| formula | symmetry | case | functional | remark | result |
|---|---|---|---|---|---|
| In7P2As3Sb2 | R3m | -1.5% uniaxial strain along [1-100] | DFT-r2SCAN | - | lowest zone-centre optic mode frequency (negative when imaginary) 23.07 1/cm |
| Ta4InC2P | P-6m2, #187 | - | DFT-HSE06 | - | lowest zone-centre optic mode frequency (negative when imaginary) 76.09 1/cm |
| ordered CaTe0.25Se0.75 | R-3m, #166 | - | DFT-PBEsol | - | lowest zone-centre optic mode frequency (negative when imaginary) 67.36 1/cm; relative permittivity εr (electronic contribution, averaged over directions) 6.181; isotropically averaged refractive index n(λ → ∞) 2.486; refractive index difference ne − no -0.017 |
| HfZr3Nb2N6 | P-6m2, #187 | - | PET-MAD-S 1.6 (machine-learned potential) | - | lowest zone-centre optic mode frequency (negative when imaginary) 75.76 1/cm |
| Sr4N2HCl | R-3m | - | optPBE-vdW | - | lowest zone-centre optic mode frequency (negative when imaginary) 42.86 1/cm |
| TaCo5 | Cmmm | on the lattice of TaRh5 | MACE-MPA-0 (machine-learned potential) | - | lowest zone-centre optic mode frequency (negative when imaginary) 80.59 1/cm |
| Y4Au3Cd | P4/mmm, #123 | - | DFT-PBEsol | - | lowest zone-centre optic mode frequency (negative when imaginary) 40.25 1/cm |
| sulfuric acid | C2/c, #15 | at 1.5 GPa | rVV10 | - | lowest zone-centre optic mode frequency (negative when imaginary) 53.07 1/cm |
| LaPd2Al | R-3m | - | HSE12s | - | lowest zone-centre optic mode frequency (negative when imaginary) 88.70 1/cm |
| KSnH | Ama2, #40 | - | BEEF-vdW | - | lowest zone-centre optic mode frequency (negative when imaginary) 34.59 1/cm |
| In3AlSbPAs2 | Cm, #8 | - | DFT-PBEsol | - | lowest zone-centre optic mode frequency (negative when imaginary) 33.76 1/cm |
| Cu2CdGeS2Se2 | Fmm2 | -3.6% biaxial strain in the (001) plane | CAM-B3LYP | - | lowest zone-centre optic mode frequency (negative when imaginary) 61.35 1/cm |
| In4GaP3Sb2 | Imm2, #44 | - | PET-OMat-S (machine-learned potential) | - | lowest zone-centre optic mode frequency (negative when imaginary) 34.24 1/cm; average lattice thermal conductivity at 300 K 7.905 W m⁻¹ K⁻¹; directionally averaged lattice thermal conductivity at 300 K without isotope scattering 7.946 W m⁻¹ K⁻¹ |
| Na3La3S3Te2Se | Cm, #8 | - | HISS | - | lowest zone-centre optic mode frequency (negative when imaginary) 58.39 1/cm |
| Ba2SrRuO6 | I4/m, #87 | - | DFT-r2SCAN | not the ground state | lowest zone-centre optic mode frequency (negative when imaginary) 42.08 1/cm |
| Cs3AgTe | P63/m | -1% uniaxial strain along [0001] | SevenNet-0 (machine-learned potential) | - | lowest zone-centre optic mode frequency (negative when imaginary) 11.14 1/cm |
| Ti3Ir2CuGaAl2 | Amm2, #38 | - | SevenNet-l3i5 (machine-learned potential) | - | lowest zone-centre optic mode frequency (negative when imaginary) 69.47 1/cm |
| MnNiCu2 | I4/mmm, #139 | - | DFT-HSE06 | - | lowest zone-centre optic mode frequency (negative when imaginary) 158.8 1/cm |
| ordered Sn0.5Ge0.25Si0.25 | Fmm2, #42 | - | PET-MAD-S 1.6 (machine-learned potential) | - | lowest zone-centre optic mode frequency (negative when imaginary) 70.25 1/cm |
| ordered Sc0.5In0.5N | Pmmn, #59 | - | DFT-r2SCAN | - | lowest zone-centre optic mode frequency (negative when imaginary) 117.1 1/cm; average lattice thermal conductivity at 300 K 13.00 W m⁻¹ K⁻¹; directionally averaged lattice thermal conductivity at 300 K without isotope scattering 13.01 W m⁻¹ K⁻¹ |
| CsLuSeTe | R3m, #160 | - | PET-OMat-S (machine-learned potential) | - | lowest zone-centre optic mode frequency (negative when imaginary) 47.98 1/cm |
| KCuC2 | P4/mmm | - | rev-vdW-DF2 | - | lowest zone-centre optic mode frequency (negative when imaginary) 47.79 1/cm |
| Ca2AuGa3 | Cm | -2.4% uniaxial strain along [001] | DFT-r2SCAN | - | lowest zone-centre optic mode frequency (negative when imaginary) 71.73 1/cm |
| Ca2Cu2PAs | P-6m2, #187 | -0.8% uniaxial strain along [1-100] | MACE-MPA-0 (machine-learned potential) | - | lowest zone-centre optic mode frequency (negative when imaginary) 83.03 1/cm |